According to r2SCAN, the (001) surface of bismuth niobium oxide Bi$_{3}$NbO$_{7}$ [C222$_{1}$] (O-terminated, with O and BiNb beneath, from the bulk band edges) has an E$_{vac}$ − E$_{VBM}$ of 5.86 eV. At the HSE06 level, the CdZnGe$_{2}$P$_{4}$ (110) surface [I$\bar{4}$] (P-terminated, with ZnGe beneath, from the bulk band edges) shows an E$_{vac}$ − E$_{VBM}$ of 5.76 eV.